Calculated properties

## clean Ag(111), ordered monolayer of the sulfonic acid C12H26O3S (R-SO3H → RSO3* + ½ H2, R = dodecyl), surface density 4.63 molecules per nm², 1 in each cell
BEEF-vdW on rev-vdW-DF2 geometries results
remark: not checked against measurements
energy of reaction per attached molecule starting from the unfunctionalised substrate and the gas (negative if downhill): -1.23 eV
work function of the bare surface: 4.65 eV

## bare GaN(10-10), ordered monolayer of the amine C18H39N (R-NH2 → RNH2*, R = octadecyl), 2.43 molecules per nm², 2 per cell
optB88-vdW on rev-vdW-DF2 geometries results
remark: not checked against measurements; protons moved, so the layer isn't quite the equation's product
energy of reaction per attached molecule starting from the unfunctionalised substrate and the gas (negative if downhill): -4.03 eV

## clean Pt(111), ordered monolayer of the carboxylic acid C13H10O2 (R-COOH → RCOO* + ½ H2, R = biphenyl-4-yl), surface density 3.75 molecules per nm², 1 in each cell
r²SCAN+rVV10 on rev-vdW-DF2 geometries results
remark: not checked against measurements
energy of reaction per attached molecule starting from the unfunctionalised substrate and the gas (negative if downhill): -0.96 eV
work function of the bare surface: 5.85 eV

## clean Co(0001), ordered monolayer of the amine C10H6F17N (R-NH2 → RNH2*, R = 1H,1H,2H,2H-perfluorodecyl), surface density 2.72 molecules per nm², 1 in each cell
BEEF-vdW on rev-vdW-DF2 geometries results
remark: not checked against measurements
energy of reaction per attached molecule starting from the unfunctionalised substrate and the gas (negative if downhill): -1.39 eV
work function of the bare surface: 5.14 eV

## bare RuAl(110), ordered monolayer of the alkyne C6H10 (R-C≡CH → RCC* + ½ H2, R = butyl), 5.32 molecules per nm², 2 per cell
r²SCAN+rVV10 on rev-vdW-DF2 geometries results
remark: not checked against measurements; r2SCAN+rVV10's magnetism here may be an artefact
energy of reaction per attached molecule starting from the unfunctionalised substrate and the gas (negative if downhill): -2.53 eV
work function of the bare surface: 4.81 eV

## silanol-terminated alpha-quartz SiO$_{2}$(0001) (9.7 OH nm⁻², all geminal), ordered monolayer of the silanetriol C7H10O3Si (O-H* + R-Si(OH)3 → O-Si(OH)2R* + H2O, R = benzyl), surface density 4.87 molecules per nm², 2 in each cell
r²SCAN+rVV10 on rev-vdW-DF2 geometries results
remark: not checked against measurements; the silanes aren't cross-linked; includes a rearrangement of the surface
energy of reaction per attached molecule starting from the unfunctionalised substrate and the gas (negative if downhill): -0.79 eV

## bare rutile SnO$_{2}$(110), ordered monolayer of the sulfonic acid C6H6O3S (R-SO3H → RSO3* + H*, R = phenyl, H* on a surface anion), surface density 2.33 molecules per nm², 1 in each cell
rev-vdW-DF2 results
remark: not checked against measurements; sensitive to the slab's thickness
energy of reaction per attached molecule starting from the unfunctionalised substrate and the gas (negative if downhill): -3.16 eV
monolayer formation energy per unit area from the uncoated surface and the gas (negative if favourable): -7.4 eV/nm²

## clean Ta-terminated θ-TaN(0001), ordered monolayer of the phosphonic acid C10H6F17O3P (R-PO(OH)2 → RPO3H* + ½ H2, R = 1H,1H,2H,2H-perfluorodecyl), surface density 3.36 molecules per nm², 1 in each cell
BEEF-vdW on rev-vdW-DF2 geometries results
remark: not checked against measurements; the uncoated surface has a lower, rebuilt form; a packing that reacted further is lower, so the layer may not last
energy of reaction per attached molecule starting from the unfunctionalised substrate and the gas (negative if downhill): -3.20 eV

## bare (110)-oriented NiAl surface, ordered monolayer of the thiol C12H10S (R-SH → RS* + ½ H2, R = biphenyl-4-yl), surface density 3.46 molecules per nm², 2 in each cell
rev-vdW-DF2 results
remark: not checked against measurements
energy of reaction per attached molecule starting from the unfunctionalised substrate and the gas (negative if downhill): -1.75 eV
monolayer formation energy per unit area from the uncoated surface and the gas (negative if favourable): -6.1 eV/nm²
work function of the bare surface: 4.91 eV

## adsorbate-free wurtzite-structure ZnO(10$\bar{1}$0), ordered monolayer of the alcohol C10H5F17O (R-OH → RO* + H*, R = 1H,1H,2H,2H-perfluorodecyl, H* on a surface anion), surface density 1.99 molecules per nm², 1 in each cell
r²SCAN+rVV10 on rev-vdW-DF2 geometries results
remark: not checked against measurements
energy of reaction per attached molecule starting from the unfunctionalised substrate and the gas (negative if downhill): -2.35 eV

## bare tetragonal SrTiO3(001), TiO2-ended, ordered monolayer of the phosphonic acid C18H39O3P (R-PO(OH)2 → RPO3H* + H*, R = octadecyl, H* on a surface anion), surface density 4.95 molecules per nm², 3 in each cell
BEEF-vdW on rev-vdW-DF2 geometries results
remark: not checked against measurements
energy of reaction per attached molecule starting from the unfunctionalised substrate and the gas (negative if downhill): -2.95 eV

## clean Ta(110), ordered monolayer of the amine C8H19N (R-NH2 → RNH2*, R = octyl), surface density 3.72 molecules per nm², 2 in each cell
r²SCAN+rVV10 on rev-vdW-DF2 geometries results
remark: not checked against measurements
energy of reaction per attached molecule starting from the unfunctionalised substrate and the gas (negative if downhill): -1.73 eV
work function of the bare surface: 5.01 eV

## Si(110), with one H on each top Si atom, ordered monolayer of the alkene C12H7F17 (Si-H* + R-CH=CH2 → Si-CH2CH2R*, R = 1H,1H,2H,2H-perfluorodecyl), 2.39 molecules per nm², 1 per cell
optB88-vdW on rev-vdW-DF2 geometries results
remark: not checked against measurements
energy of reaction per attached molecule starting from the unfunctionalised substrate and the gas (negative if downhill): -2.52 eV

## clean Rh(111), ordered monolayer of the alcohol C8H18O (R-OH → RO* + ½ H2, R = octyl), surface density 4.6 molecules per nm², 2 in each cell
r²SCAN+rVV10 on rev-vdW-DF2 geometries results
remark: not checked against measurements
energy of reaction per attached molecule starting from the unfunctionalised substrate and the gas (negative if downhill): -1.03 eV
work function of the bare surface: 5.25 eV

## (001) face of bare monoclinic ZrO$_{2}$, ordered monolayer of the sulfonic acid C18H38O3S (R-SO3H → RSO3* + H*, R = octadecyl, H* on a surface anion), surface density 2.48 molecules per nm², 2 in each cell
BEEF-vdW on rev-vdW-DF2 geometries results
remark: not checked against measurements; the surface may rebuild to a lower form; includes a rearrangement of the surface
energy of reaction per attached molecule starting from the unfunctionalised substrate and the gas (negative if downhill): -3.41 eV

## clean Ni(111), ordered monolayer of the thiol C18H38S (R-SH → RS* + ½ H2, R = octadecyl), surface density 4.81 molecules per nm², 1 in each cell
rev-vdW-DF2 results
remark: not checked against measurements
energy of reaction per attached molecule starting from the unfunctionalised substrate and the gas (negative if downhill): -3.10 eV
monolayer formation energy per unit area from the uncoated surface and the gas (negative if favourable): -14.9 eV/nm²
work function of the bare surface: 5.38 eV

## bare rutile TiO2(110), ordered monolayer of the phosphonic acid C18H39O3P (R-PO(OH)2 → RPO3H* + H*, R = octadecyl, H* on a surface anion), 3.49 molecules per nm², 2 per cell
rev-vdW-DF2 results
remark: not checked against measurements; sensitive to the slab's thickness; protons moved, so the layer isn't quite the equation's product
energy of reaction per attached molecule starting from the unfunctionalised substrate and the gas (negative if downhill): -3.83 eV
monolayer formation energy per unit area from the uncoated surface and the gas (negative if favourable): -13.3 eV/nm²

## adsorbate-free α-Al$_{2}$O$_{3}$(1$\bar{1}$02), ordered monolayer of the thiol C8H18S (R-SH → RS* + H*, R = octyl, H* on a surface anion), surface density 2.74 molecules per nm², 2 in each cell
BEEF-vdW on rev-vdW-DF2 geometries results
remark: not checked against measurements
energy of reaction per attached molecule starting from the unfunctionalised substrate and the gas (negative if downhill): -1.52 eV

## bare (100)-oriented TiN surface, ordered monolayer of the alkyne C8H6 (R-C≡CH → RCC* + ½ H2, R = phenyl), surface density 4.48 molecules per nm², 2 in each cell
r²SCAN+rVV10 on rev-vdW-DF2 geometries results
remark: not checked against measurements
energy of reaction per attached molecule starting from the unfunctionalised substrate and the gas (negative if downhill): -0.87 eV
work function of the bare surface: 2.78 eV

## clean Al(111), ordered monolayer of the alkyne C10H18 (R-C≡CH → RCC* + ½ H2, R = octyl), surface density 3.63 molecules per nm², 1 in each cell
optB88-vdW on rev-vdW-DF2 geometries results
remark: not checked against measurements; a thicker slab binds a little more weakly
energy of reaction per attached molecule starting from the unfunctionalised substrate and the gas (negative if downhill): -1.42 eV

## clean Cu(110), ordered monolayer of the phosphonic acid C18H39O3P (R-PO(OH)2 → RPO3H* + ½ H2, R = octadecyl), surface density 3.72 molecules per nm², 1 in each cell
optB88-vdW on rev-vdW-DF2 geometries results
remark: not checked against measurements; a thicker slab binds a little more weakly
energy of reaction per attached molecule starting from the unfunctionalised substrate and the gas (negative if downhill): -4.04 eV

## bare ZrN(100), ordered monolayer of the thiol C10H5F17S (R-SH → RS* + ½ H2, R = 1H,1H,2H,2H-perfluorodecyl), 3.82 molecules per nm², 2 per cell
BEEF-vdW on rev-vdW-DF2 geometries results
remark: not checked against measurements
energy of reaction per attached molecule starting from the unfunctionalised substrate and the gas (negative if downhill): -2.41 eV
work function of the bare surface: 2.70 eV

## clean Au(111), ordered monolayer of the phosphonic acid C12H24F3O3P (R-PO(OH)2 → RPO3H* + ½ H2, R = 12,12,12-trifluorododecyl), surface density 4.58 molecules per nm², 1 in each cell
rev-vdW-DF2 results
remark: not checked against measurements; without the herringbone reconstruction
energy of reaction per attached molecule starting from the unfunctionalised substrate and the gas (negative if downhill): -1.42 eV
monolayer formation energy per unit area from the uncoated surface and the gas (negative if favourable): -6.5 eV/nm²
work function of the bare surface: 5.44 eV

## clean Ti(0001), ordered monolayer of the thiol C12H26S (R-SH → RS* + ½ H2, R = dodecyl), surface density 3.85 molecules per nm², 2 in each cell
r²SCAN+rVV10 on rev-vdW-DF2 geometries results
remark: not checked against measurements; r2SCAN+rVV10's magnetism here may be an artefact; without spin, though the layer may be magnetic
energy of reaction per attached molecule starting from the unfunctionalised substrate and the gas (negative if downhill): -4.06 eV